According to MACE-MPA-0 (machine-learned potential), Ni5Al4Ge [P4/mmm] has a formation energy per atom of -0.5 eV per atom. At the HSE06 level, ordered TiGa₀.₅Al₁.₅ [R3̄m] shows a formation energy per atom of -0.4 eV per atom. According to r2SCAN, Au2HfSe3 [C2/m] has a formation energy per atom of -0.7 eV per atom. According to MACE-MPA-0 (machine-learned potential), LaHgSbS [R3̄m] has a formation energy per atom of -1.1 eV per atom. At the PET-OMat-S (machine-learned potential) level, Li3CuI4 [Amm2] shows a formation energy per atom of -1.1 eV per atom. At the r2SCAN level, Ca₂NiCu₃Ga₄ [P4̄m2] shows a formation energy per atom of -0.4 eV per atom. According to PBEsol, IrNi3Si2 [P-6m2] has a formation energy per atom of -0.5 eV per atom. At the HSE06 level, MgZrPd [P-62m] shows a formation energy per atom of -0.5 eV per atom. At the r2SCAN level, HfZrSn2O8 [P422] shows a formation energy per atom of -2.8 eV per atom. At the HSE06 level, Ru₂NiGeSi₂ [P4/mmm] shows a formation energy per atom of -0.5 eV per atom. According to HSE06, Ag3TeS3F [R3m] has a formation energy per atom of -0.4 eV per atom. According to PET-OMAD-S (machine-learned potential), Cu2Ag [P63/mmc] has a formation energy per atom of 0.2 eV per atom. According to HSE06, ZrNb₂SiC₄ [R3m] (remark: doubtful: it includes the strain energy of another functional's geometry) has a formation energy per atom of -0.4 eV per atom. At the r2SCAN level, Hf₃CoBi [P2₁/m] shows a formation energy per atom of -0.2 eV per atom. According to rev-vdW-DF2, Cs₂HfBr₅I [I4mm] has a formation energy per atom of -1.9 eV per atom. According to PBEsol, Fe₂Pd₅Ni₂Si [P4/mmm] (remark: doubtful) has a formation energy per atom of -0.1 eV per atom. According to PBEsol, PbGe₁₁ [C222] has a formation energy per atom of 0.1 eV per atom. According to PBEsol, Li2Ta2Se3S [P3m1] has a formation energy per atom of -1.1 eV per atom. At the mBEEF level, YSc₂InAs [P4/mmm] shows a formation energy per atom of -0.7 eV per atom. At the PBEsol level, Ta3MnO8 [Cm] (remark: not the ground state) shows a formation energy per atom of -2.6 eV per atom. At the r2SCAN level, Sn₆GePb₅ [P3m1] shows a formation energy per atom of 0.1 eV per atom. At the HSE06 level, SrCuOF [P4/nmm] (remark: doubtful: it includes the strain energy of another functional's geometry) shows a formation energy per atom of -2.1 eV per atom. At the HSE06 level, Mg2ZrCu [I4/mmm] (remark: doubtful: it includes the strain energy of another functional's geometry) shows a formation energy per atom of -0.1 eV per atom. At the PBEsol level, AuPd₂SnBi [P3m1] shows a formation energy per atom of 0.0 eV per atom. According to PBEsol, NbRu₄Al₃ [I4₁/amd] has a formation energy per atom of -0.6 eV per atom. At the optPBE-vdW level, ordered ScSe₀.₂₅S₀.₇₅ [Cmmm] (remark: doubtful: it includes the strain energy of another functional's geometry) shows a formation energy per atom of -1.9 eV per atom. According to rev-vdW-DF2, LuRuZn₄ [F4̄3m] (remark: doubtful: it includes the strain energy of another functional's geometry) has a formation energy per atom of -0.3 eV per atom. At the PET-OMat-S (machine-learned potential) level, Pt₂Ga [P6₃/mmc] shows a formation energy per atom of -0.5 eV per atom. At the LDA level, Mg₂Ta₃O₈ [C2/m] shows a formation energy per atom of -3.0 eV per atom. According to r²SCAN+SOC, La₃YAu₄Sn₄ [C2/m] (remark: doubtful: it includes the strain energy of another functional's geometry) has a formation energy per atom of -0.9 eV per atom. According to SOGGA11, Ti₂GaC [R3m] has a formation energy per atom of -0.9 eV per atom. According to PET-MAD-S 1.6 (machine-learned potential), Ir3Pd5 [C2/c] has a formation energy per atom of 0.1 eV per atom.